WSe3 in Pm-3m, +1.6% biaxial strain in the (001) plane by r2SCAN (remark: doubtful: the k-mesh, or the interpolation on it, may be too coarse) -> smallest first-neighbour distance of tungsten 2.437 Å, out-of-plane strain ε_⊥ for the (001) orientation -0.919 %